Simulation summary

substitutional Ru at the Al site of the Σ5 (210)[001] symmetric tilt grain boundary in CsCl-type RuAl, antisite coverage of 1 atom per 1.19 nm² by RPBE (remark: not checked against measurements) => solute binding energy at the most stable site relative to a substitutional site in bulk RuAl, negative if bound -0.65 eV